Simulation summary

MoSe4W, sheet, uniaxial Δa/a0 = +2.4% at fixed transverse dimensions, with a the shortest lattice vector by GGA-PBEsol → softest optical mode frequency at q = 0 (negative if unstable) 101.3 cm⁻¹
monoclinic MoO9ReW (P2/m, monoclinic) by PET-OMat-S (machine-learned potential) → softest optical mode frequency at q = 0 (negative if unstable) -117.8 cm⁻¹
HfTi2VO8 (P2) by GGA-PBEsol → shortest Ti–X distance (X in the first shell) 1.860 Å, distance from Ti to its farthest first-shell neighbor 2.119 Å
orthorhombic F4Hg2NiO (Cmc21, orthorhombic) by PBE+U → total magnetic moment per atom 0.25 μB/atom
Be2NbScSi2 (P-3m1), at 4 GPa by GGA-PBEsol → mean atomic volume 13.2 Å^3/atom
monoclinic IO4PSb4 (C2/m, monoclinic) by MACE-MPA-0 (machine-learned potential) → mean atomic volume 20.6 Å^3/atom
TiReSe4 (P-6m2) by PBE+D3(BJ) → DOS near EF (about ±0.2 eV) 0.636 states/eV per atom, spin polarization P close to the Fermi level 30.28 %, largest single-site spin moment (m_max) 0.396 μB
cubic Ag3Eu3Sb4 (I-43d, cubic) by PBE+U → formation energy per atom -0.54 eV/atom